(2×1)-reconstructed Si(001) with all other surface sites left bare, band of the Si-H stretch of SiH bonded to three Si (one mode per cell) at the reacting site before the step H* + H* → H2(g) (at neighbouring atoms of two dimers in one row (Si-H and Ge-H)), A_cell = 2.4 nm²; rev-vdW-DF2 (remark: not checked against measurements); IR band intensity per simulation cell (electric field along the surface normal) 14 km/mol
a-SiO2 surface at a coverage of 4.1 OH/nm², band of the C-H stretch of CH3 bonded to N (the lower in wavenumber of 2 such; 2 modes per cell) at the reacting site after the step O-H* + SiMe2(NMe2)2 → O-SiMe(NMe2)2* + CH4, A_cell = 1.5 nm²; r2SCAN+rVV10 (remark: not checked against measurements; one small patch, and a learned potential made the glass; the product may have lower forms); IR band intensity per simulation cell (electric field along the surface normal) 8.8 km/mol